Simulation summary

Crystal; Symmetry; Functional; Energy of formation [eV per atom]
HfGeW2Si2; Amm2; r2SCAN; 0.11
ordered Sc4.5In1.5N; P-3m1; r2SCAN; -1.01